Calculated properties

Formula	Symmetry	System	Method	Remark	Lowest eigenvalue of the saddle-point elastic dipole tensor relative to the orientation-averaged ground state (positive for lattice expansion) [eV]	Middle eigenvalue of ΔP = P_saddle − ⟨P_ground state⟩, with ⟨ ⟩ the average over orientations (positive for lattice expansion) [eV]	Maximum eigenvalue of the elastic dipole difference P_saddle − ⟨Pgs⟩, with ⟨ ⟩ the average over orientations (positive = expansive) [eV]
diamond cubic Si	Fd-3m	Na migration by the interstitial mechanism, path: the lowest for long-range travel, charge +1	DFT-PBEsol	the same calculation in r2SCAN missed its lab check	-4.9	5.3	5.3
alpha-Ti	P63/mmc	Ti migration by the vacancy mechanism, path: a nearest-neighbour hop in the basal plane	DFT (r2SCAN)	a loosely converged saddle; the same calculation in PBEsol missed its lab check	-6.9	0.4	6.0
cubic Al	Fm-3m, cubic	He_i diffusion, path: the lowest for long-range travel	DFT-PBEsol	a rival form or path lies close; this method missed its lab check	-1.3	2.6	2.6
monoclinic HfO4Zr	Pc, monoclinic	Pd_i diffusion, an ordered alloy, path: the lowest for long-range travel along one line, charge 0	DFT-PBEsol	a rival form or path lies close; not checked against measurements	-8.1	5.9	17.0